DFT results

r²SCAN run on CsAlO2 (space group C2/c) finished: average surface energy of the equilibrium crystal shape = 0.27 J m⁻², surface area fraction of the dominant form on the equilibrium crystal shape = 49 %, flatness of the equilibrium crystal habit = 1.18, elongation of the Wulff shape = 5.36, sphericity of the equilibrium crystal shape = 0.67, E_f of a 5 nm nanoparticle = -2.579 eV atom⁻¹
r²SCAN run on YRu2Si2 (space group I4/mmm) finished: average surface energy of the equilibrium crystal shape = 2.00 J m⁻², flatness of the equilibrium crystal habit = 1.47, elongation of the Wulff shape = 1, sphericity of the equilibrium crystal shape = 0.93, E_f of a 5 nm nanoparticle = -0.704 eV atom⁻¹
r²SCAN run on Zr3CdB4 (space group P-6m2) finished: average surface energy of the equilibrium crystal shape = 2.01 J m⁻², surface area fraction of the dominant form on the equilibrium crystal shape = 34 %, flatness of the equilibrium crystal habit = 1.51, elongation of the Wulff shape = 1, sphericity of the equilibrium crystal shape = 0.92, E_f of a 5 nm nanoparticle = -0.589 eV atom⁻¹
r²SCAN run on YNb2C3 (space group C2/m) finished: average surface energy of the equilibrium crystal shape = 1.21 J m⁻², flatness of the equilibrium crystal habit = 1.01, elongation of the Wulff shape = 1.02, sphericity of the equilibrium crystal shape = 0.81, E_f of a 5 nm nanoparticle = -0.432 eV atom⁻¹
r²SCAN+rVV10 run on Ti2SbTe2 (space group P63/mmc) finished: average surface energy of the equilibrium crystal shape = 0.45 J m⁻², surface area fraction of the dominant form on the equilibrium crystal shape = 58 %, flatness of the equilibrium crystal habit = 3.18, elongation of the Wulff shape = 1, sphericity of the equilibrium crystal shape = 0.75, E_f of a 5 nm nanoparticle = -0.608 eV atom⁻¹
r²SCAN run on KTi3N4 (space group R-3m) finished: average surface energy of the equilibrium crystal shape = 0.78 J m⁻², surface area fraction of the dominant form on the equilibrium crystal shape = 65 %, flatness of the equilibrium crystal habit = 1.78, elongation of the Wulff shape = 1, sphericity of the equilibrium crystal shape = 0.80, E_f of a 5 nm nanoparticle = -1.451 eV atom⁻¹
r²SCAN run on AlW2O6 (space group P-1) finished: average surface energy of the equilibrium crystal shape = 1.37 J m⁻², surface area fraction of the dominant form on the equilibrium crystal shape = 35 %, flatness of the equilibrium crystal habit = 1.41, elongation of the Wulff shape = 1.22, sphericity of the equilibrium crystal shape = 0.88, E_f of a 5 nm nanoparticle = -2.336 eV atom⁻¹
GGA-PBEsol run on Ca3TeO6 (space group R-3) finished: average surface energy of the equilibrium crystal shape = 1.08 J m⁻², surface area fraction of the dominant form on the equilibrium crystal shape = 32 %, flatness of the equilibrium crystal habit = 1.03, elongation of the Wulff shape = 1, sphericity of the equilibrium crystal shape = 0.95, E_f of a 5 nm nanoparticle = -2.364 eV atom⁻¹
GGA-PBEsol run on rock-salt ThC (space group Fm-3m) finished: average surface energy of the equilibrium crystal shape = 0.98 J m⁻², surface area fraction of the dominant form on the equilibrium crystal shape = 100 %, flatness of the equilibrium crystal habit = 1, elongation of the Wulff shape = 1, E_f of a 5 nm nanoparticle = -0.094 eV atom⁻¹
r²SCAN+rVV10 run on Cs2Cu2SnS4 (space group Fddd) finished: average surface energy of the equilibrium crystal shape = 0.29 J m⁻², surface area fraction of the dominant form on the equilibrium crystal shape = 43 %, flatness of the equilibrium crystal habit = 1.02, elongation of the Wulff shape = 2.48, sphericity of the equilibrium crystal shape = 0.84, E_f of a 5 nm nanoparticle = -0.776 eV atom⁻¹
r²SCAN run on CsHf2Rh8Sb2 (space group P4/mmm) finished: average surface energy of the equilibrium crystal shape = 0.63 J m⁻², surface area fraction of the dominant form on the equilibrium crystal shape = 71 %, flatness of the equilibrium crystal habit = 4.68, elongation of the Wulff shape = 1, sphericity of the equilibrium crystal shape = 0.63, E_f of a 5 nm nanoparticle = -0.518 eV atom⁻¹
r²SCAN run on YTh5 (space group P-3m1) finished: average surface energy of the equilibrium crystal shape = 1.06 J m⁻², flatness of the equilibrium crystal habit = 1.15, elongation of the Wulff shape = 1, sphericity of the equilibrium crystal shape = 0.92, E_f of a 5 nm nanoparticle = 0.288 eV atom⁻¹
r²SCAN+rVV10 run on K9HC13O(OH)8 (space group P-1) (remark: with most of the surface rearranged) finished: average surface energy of the equilibrium crystal shape = 0.44 J m⁻², surface area fraction of the dominant form on the equilibrium crystal shape = 44 %, flatness of the equilibrium crystal habit = 1.22, elongation of the Wulff shape = 3.33, sphericity of the equilibrium crystal shape = 0.68, E_f of a 5 nm nanoparticle = -0.890 eV atom⁻¹
r²SCAN+rVV10 run on NaCl-type YbTe finished: average surface energy of the equilibrium crystal shape = 0.57 J m⁻², flatness of the equilibrium crystal habit = 1, elongation of the Wulff shape = 1, E_f of a 5 nm nanoparticle = -1.681 eV atom⁻¹
r²SCAN run on Ca4Fe6Ni5 (space group P-62m) finished: average surface energy of the equilibrium crystal shape = 1.23 J m⁻², surface area fraction of the dominant form on the equilibrium crystal shape = 37 %, flatness of the equilibrium crystal habit = 1, elongation of the Wulff shape = 1.32, sphericity of the equilibrium crystal shape = 0.95, E_f of a 5 nm nanoparticle = 0.256 eV atom⁻¹
r²SCAN+rVV10 run on RbGaTe2 (space group I-42d) finished: average surface energy of the equilibrium crystal shape = 0.34 J m⁻², surface area fraction of the dominant form on the equilibrium crystal shape = 31 %, flatness of the equilibrium crystal habit = 1, elongation of the Wulff shape = 1.09, sphericity of the equilibrium crystal shape = 0.95, E_f of a 5 nm nanoparticle = -0.705 eV atom⁻¹
r²SCAN run on Hf5AuB8Bi (space group P3m1) finished: average surface energy of the equilibrium crystal shape = 0.82 J m⁻², surface area fraction of the dominant form on the equilibrium crystal shape = 78 %, flatness of the equilibrium crystal habit = 6.39, elongation of the Wulff shape = 1, sphericity of the equilibrium crystal shape = 0.55, E_f of a 5 nm nanoparticle = -0.733 eV atom⁻¹
r²SCAN+rVV10 run on wurtzite InSb (space group P63mc) finished: average surface energy of the equilibrium crystal shape = 0.53 J m⁻², flatness of the equilibrium crystal habit = 1
r²SCAN+rVV10 run on Cs3VTe4 (space group Pnma) finished: average surface energy of the equilibrium crystal shape = 0.24 J m⁻², surface area fraction of the dominant form on the equilibrium crystal shape = 34 %, flatness of the equilibrium crystal habit = 1.04, elongation of the Wulff shape = 1.06, sphericity of the equilibrium crystal shape = 0.95, E_f of a 5 nm nanoparticle = -0.910 eV atom⁻¹
r²SCAN run on open-framework Si (Si24) (space group Cmcm) finished: average surface energy of the equilibrium crystal shape = 1.28 J m⁻², surface area fraction of the dominant form on the equilibrium crystal shape = 22 %, flatness of the equilibrium crystal habit = 1.05, elongation of the Wulff shape = 1.15, sphericity of the equilibrium crystal shape = 0.95, E_f of a 5 nm nanoparticle = 0.328 eV atom⁻¹ [experiment: Si (Fd-3m): surface energy 1.24 J/m² (single crystal, solid-vapour)]
r²SCAN run on Ac2NiPdIn (space group Amm2) finished: average surface energy of the equilibrium crystal shape = 0.86 J m⁻², surface area fraction of the dominant form on the equilibrium crystal shape = 35 %, flatness of the equilibrium crystal habit = 1.01, elongation of the Wulff shape = 1.09, sphericity of the equilibrium crystal shape = 0.94, E_f of a 5 nm nanoparticle = -0.410 eV atom⁻¹
r²SCAN run on CsLa3Hf4Sb2Te2O24 (space group P-3) finished: average surface energy of the equilibrium crystal shape = 0.59 J m⁻², surface area fraction of the dominant form on the equilibrium crystal shape = 67 %, flatness of the equilibrium crystal habit = 3.77, elongation of the Wulff shape = 1, E_f of a 5 nm nanoparticle = -2.607 eV atom⁻¹
r²SCAN+rVV10 run on Sr3IrO6 (space group P21/c) finished: average surface energy of the equilibrium crystal shape = 1.29 J m⁻², surface area fraction of the dominant form on the equilibrium crystal shape = 22 %, elongation of the Wulff shape = 1.03, sphericity of the equilibrium crystal shape = 0.94, E_f of a 5 nm nanoparticle = -2.196 eV atom⁻¹
r²SCAN+rVV10 run on MgIn4Te4 (space group R-3m) finished: average surface energy of the equilibrium crystal shape = 0.28 J m⁻², surface area fraction of the dominant form on the equilibrium crystal shape = 50 %, flatness of the equilibrium crystal habit = 2.18, elongation of the Wulff shape = 1, sphericity of the equilibrium crystal shape = 0.82, E_f of a 5 nm nanoparticle = -0.363 eV atom⁻¹